First-principles data

With DFT-r2SCAN, we obtain for Ruddlesden-Popper barium orthostannate in No. 139 a hole mass in the heaviest direction of 2.66 mₑ, a holes' distance to the next band at their edge of 0.73 eV, a holes' least distance to the next band, among the states near their edge of 0.15 eV and a distance from the holes' edge to the other spin's of 0.00 eV.